First-principles data

Q: What does r²SCAN+rVV10//rev-vdW-DF2 give for the reaction Ru(Me-amd)2(CO)2* → Ru(Me-amd)(CO)2* + Me-amd* on Ru(10-15) precovered with 11.8 H per nm² (1.69 nm² cell, Me-amd: N,N'-dimethylacetamidinate) (remark: the same calculation in rev-vdW-DF2 missed its lab check on clean surfaces' barriers; the barrier may be far too high, as the path may not begin at the reactant's lowest pose; the saddle has no imaginary mode on a rigid slab; any barrier to entering the layer is left out)?
A: The Ea,app (from the gas-phase reactant) is -4.45 eV.

Task: estimate the PBEsol on r²SCAN geometries result for zinc at the niobium position in niobium silicide NbSi2 [No. 180] (remark: not checked against measurements).
Answer: Zn impurity formation energy, referenced to bulk Zn and bulk Nb 3.67 eV

Q: What does r²SCAN with HSE06 band edges give for silver at the niobium position in B-Nb2O5?
A: The zero-phonon line for hole capture in charge state -3 is 2.09 eV, the E_rel (h⁺ capture at q = -3) is 0.67 eV, the mean phonon energy ħω for hole capture at q = -3 is 69 meV, the Huang–Rhys factor S (lower bound, hole capture, q = -3) is 9.7, the classical nonradiative hole-trapping barrier (defect charge -3 before capture) is 0.75 eV and the PL FWHM (300 K, hole capture, initial charge -3) is 0.54 eV.

Task: estimate the harmonic transition-state theory on RPBE//rev-vdW-DF2 result for the elementary step AlI3* + * → AlI2* + I* on NiAl(100) with Al termination (remark: an adsorbate has partly split; it probably has a faster way to split).
Answer: log10(k_rev/s⁻¹) at 300 °C, per site at unit coverages 9.4

Task: estimate the r²SCAN+rVV10 result for a C atom (in a molecule with no bond to the surface; bonded to 2 H, C and Ga; one of 3 alike) of intact adsorbed GaEt3 on clean Si-Co-Si trilayer-terminated CoSi2(111) (adsorbed at a surface density of 0.91 × 10¹⁴ per cm²) (remark: at best metastable, as a reacted form is lower).
Answer: minimum C–H bond length 1.09 angstrom, length of the longest carbon–hydrogen bond 1.10 angstrom, carbon–carbon bond length 1.52 angstrom, bond distance R(C–Ga) 2.01 angstrom and height above the topmost non-hydrogen atom of the adsorbate-free surface 2.9 angstrom

Task: estimate the PBEsol result for Y,V-codoped polar orthorhombic HfO2 (Pca2₁) with 9.38% Y and 9.38% V on the cation sites (zero pressure, one Hf26Y3V3O64 SQS) (remark: not checked against measurements).
Answer: unit-cell parameter a 5.292 angstrom, unit-cell dimension along the b axis 5.015 angstrom and c-axis length 5.066 angstrom

Q: What does DD-r²SCAN give for rhodium at the gallium position in monoclinic Ga2O3 (Ga site in a shell of 6 O, mean radius 2.00 Å, charge states +1 and 0 with net moments of 1 μB and 0 μB respectively) (remark: such values missed their lab check)?
A: The vertical emission energy for radiative electron capture at charge state +1 is 2.65 eV and the vertical photoionization energy for electron emission from charge state 0 is 4.25 eV.

Q: What does r²SCAN+rVV10 give for the reaction CH3* + H* → CH4(g) (recombinative desorption) at two bonded surface atoms (Ga-CH3 and As-H) on otherwise clean GaAs(110) under +1.5% in-plane strain (surface cell area 1.39 nm²) (remark: this method missed its lab check on barriers; a higher saddle may lie on the way)?
A: The activation energy barrier (Ea) is 1.56 eV and the Ea,rev (from adsorbed products) is 1.86 eV.

Task: estimate the r²SCAN+rVV10 result for one CH4 molecule in amorphous TiSi2O6 (at one cell's lowest site, centred 3.2 Å from the nearest atom of the undisturbed glass, closest contact H to O 2.72 Å) (remark: not checked against measurements; a learned potential made the glass).
Answer: incorporation energy E_inc (free-gas reference, negative means bound) -0.39 eV and ZPE correction to the solution energy 0.04 eV

Task: estimate the r²SCAN ΔSCF result for the boron–lithium complex (B_Ga–Li_Ga) in α-GaN (charge -2, atom: N with 1 B at 1.55 Å, 2 Ga at 1.93 Å and 1 Li at 2.14 Å, 1.5 Å from the defect) (remark: such values missed their lab check).
Answer: N 1s binding energy shift with respect to the pristine bulk -1.48 eV, initial-state contribution to the N 1s core-level shift relative to the perfect crystal -1.65 eV and final-state term of the N 1s CLS (referenced to the defect-free bulk) 0.17 eV

Task: estimate the rev-vdW-DF2 result for an ordered monolayer of the phosphonic acid C7H9O3P (R-PO(OH)2 → RPO3H* + H*, R = benzyl, H* on a surface anion) on pristine m-HfO2(-111) (coverage 2.29 molecules nm⁻², 1 per surface cell) (remark: protons moved, so the layer isn't quite the equation's product).
Answer: avg. no. of bonds to substrate 3 per molecule and mean O_ads–Hf_surf bond length 2.17 angstrom

Task: estimate the B3LYP-D4/C-PCM result for the intermediate in the aqueous oxidation of the Si-H bond of Si(SiH3)3-H (a cluster model of silicon) by H2O2 (1 further explicit water, etchant at 1 mol/L, multistep oxidation; at this point: adduct).
Answer: silicon–hydrogen separation along the bond to the leaving group 1.568 angstrom, Si-O bond length (entering group) 2.014 angstrom and ∠(new bond, bond to LG) 171 deg

Task: estimate the HISS + transition-state theory with r²SCAN prefactors result for H_i defect in amorphous In-W-Zn oxide, cation ratio In:W:Zn = 3:1:2 (model 6 (155 atoms/cell)) (remark: a learned potential made the glass; the activation energy is too high, to judge by measurements on In-Ga-Zn oxides).
Answer: log10 of the defect diffusion coefficient in cm²/s at 100 °C, with the Fermi level at the CBM and trapping at charge -1 -33.4, log10 of the defect diffusion coefficient in cm²/s at 200 °C, with the Fermi level at the CBM and trapping at charge -1 -26.4, log10 of the defect diffusion coefficient in cm²/s at 300 °C, with the Fermi level at the CBM and trapping at charge -1 -21.9 and log10 of the defect diffusion coefficient in cm²/s at 400 °C, with the Fermi level at the CBM and trapping at charge -1 -18.7

Q: What does RPBE on r²SCAN geometries give for nickel diffusing by the vacancy mechanism in Ru-Al compound Ru2Al3 [No. 139] (substitutional on the Al site, paired with an Al vacancy, chemical potentials limited by the elemental phases or spontaneous vacancy formation, competing compounds neglected) (remark: the same calculation in r2SCAN missed its lab check; an upper bound; diffusion in real samples may be far faster)?
A: The activation energy of diffusion with equilibrium vacancies, Ru-rich is 2.50 eV and the activation energy of diffusion with equilibrium vacancies, Al-rich is 3.62 eV.

Q: What does TASK give for N on Si's site near the interface of SiO2 on Si(001) (model 2) (in the amorphous SiO2, 0.8 Å away from interface 1) (remark: one site in one model; one charge is only metastable; includes a wider rearrangement of the stack; its rebonding leaves an atom further out short of a bond; its depth differs with its charge; the same calculation in HSE06 missed its lab check)?
A: The trap energy ET − EV for the +1/0 transition, referenced to the Si valence band is 1.15 eV.

Q: What does transition-state theory on r²SCAN+rVV10 give for the reaction N-H* + BMe3 → N-BMe2* + CH4 (first ligand exchange) on β-Si3N4(0001) with 6.0 NH2 and 6.0 NH per nm² (1.50 nm² cell) (remark: this method missed its lab check on barriers)?
A: The log10 of the rate constant (s⁻¹) for reaction from the adsorbed state at 300 °C is 0.9 and the log10 of the rate constant (s⁻¹) for reaction from the adsorbed state at 400 °C is 2.8.

Task: estimate the PBEsol on r²SCAN+rVV10 geometries result for a shorted MFM stack of RuAl(110)/o-Hf0.5Zr0.5O2(001) (Pca21)/RuAl(110) (8 cation planes thick, ordered alloy, CsCl-type RuAl strained to fit the film, abrupt single-domain model, polarization counted from cubic fluorite, with 1 O removed for each outermost cation at its top interface, polarized away from the top interface) (remark: the same calculation in HSE06 missed its lab check).
Answer: Φn (P pointing away from the interface) 1.25 eV, EC − EF at the interface that the polarisation points towards 1.52 eV, hole barrier height for polarization directed away from the interface 2.81 eV and hole Schottky barrier height with polarization pointing toward the interface 2.54 eV

Q: What does r2SCAN give for an O atom (bonded to 2 In and 2 Ga; 3.06 Å from the defect) at an O vacancy (charge +2; the missing O was bonded to 2 Ga; nearest metals Ga at 2.2 Å, Ga at 2.7 Å, Ga at 2.9 Å, In at 3.4 Å and In at 3.5 Å) in amorphous In-Ga mixed oxide with a molar In-to-Ga ratio of 1:2 (remark: such values missed their lab check; a learned potential made the glass)?
A: The ¹⁷O NMR quadrupolar coupling parameter C_Q is 2.90 MHz and the η (EFG) is 0.46.

Task: estimate the r2SCAN result for an O atom (bonded to 2 In and 2 Zn; 3.50 Å from the defect) at interstitial H (charge +1; as a hydroxyl; nearest metals In at 2.5 Å, In at 2.5 Å, In at 2.6 Å, In at 2.7 Å and In at 3.5 Å) in amorphous In-Zn mixed oxide with a molar In-to-Zn ratio of 1:2 (remark: not checked against measurements; a learned potential made the glass; includes a lasting rearrangement of the glass; without the cell's charged background, about 0.2 eV higher per unit of positive charge; with the core hole its sign may differ).
Answer: initial-state contribution to the O 1s binding energy shift from the average over O atoms in the defect-free film 0.19 eV and defect-induced initial-state shift in the O 1s binding energy of the same atom 0.05 eV

Q: What does r2SCAN give for a Ga atom (with a share of the trapped electrons; neighbours O at 1.83, 1.99 and 1.99 Å; nearest metal Zn at 2.52 Å; 3.05 Å from the defect) at interstitial H (charge -1; as a hydroxyl; nearest metals Zn at 2.3 Å, Zn at 2.5 Å, Zn at 2.6 Å, Zn at 2.6 Å and Ga at 2.8 Å) in amorphous Ga-Zn mixed oxide with a molar Ga-to-Zn ratio of 1:1 (remark: such values missed their lab check; a learned potential made the glass; metals trap two of the electrons)?
A: The ⁷¹Ga C_Q is -26.0 MHz and the η (EFG) is 0.38.

Task: estimate the HISS result for the gallium–sulfur complex (Ga_Si–S_Si) in c-Si (M_tot = 0 μ_B at q = +1, M_tot = 1 μ_B at q = 0) (remark: such values missed their lab check).
Answer: vertical emission energy for radiative electron capture at charge state +1 0.12 eV, vertical photoionization energy for electron emission from charge state 0 0.21 eV, vertical photoluminescence energy for hole capture at charge 0 1.21 eV and vertical excitation energy from the VBM to the defect level, initial charge state +1 1.29 eV

Q: What does r²SCAN on r²SCAN+rVV10 geometries give for the reaction Si-H + CH3OH → Si-OCH3 + H2 of one molecule with one Si-H bond in a-Si:H with C_H = 10 at.% (simulation cell: H12Si108) (single Si–H bond (1.5 Å) chosen for a low TS energy, attacked Si with neighbours H at 1.50, Si at 2.32, Si at 2.36, Si at 2.37 Å, leaving H with 1 Si neighbours) (remark: barely checked against measurements; a learned potential made the glass; some cells of the glass have a lower form; probably about 0.2 eV too low, to judge by coupled cluster on molecules)?
A: The E(TS) − E(free molecule) − E(empty glass) is 1.64 eV.

Task: estimate the r²SCAN on HSE06 geometries result for S on O's site next to a vacancy of O in alpha-quartz SiO2 [P3221] (charge +1, spin 1/2, about C1 symmetry, nucleus: Si with 2 O at 1.61 to 1.63 Å and 1 S at 2.10 Å, with the most spin) (remark: this charge is never the stable one; the isotropic part lacks core polarization).
Answer: isotropic hyperfine constant a(²⁹Si) -1045 MHz and axial spin-dipolar term b of the ²⁹Si A-tensor (A∥ = a_iso + 2b) -57.8 MHz

Q: What does r²SCAN+rVV10 give for the 6-cation-layer rutile (P42/mnm) GeO2(101) slab in vacuum ((2×1) surface cell, 2 extra O in peroxide form per face per 46 Å²) (remark: not checked against measurements)?
A: The specific surface energy (mean of both faces, relative to the crystal and free O2 at 0 K) is 2.40 J m⁻², the E_rel (refs. bulk P42/mnm rutile and free O2, 0 K) is 578.0 meV per cation, the reaction energy per O added to the bare film as a peroxide from O2 (negative if favourable) is 0.484 eV, the magnitude of the vacuum-level step across the film is 0.00 eV and the ionization energy shift with respect to the bare film (referenced to the bulk band edge, average of both faces) is 1.33 eV.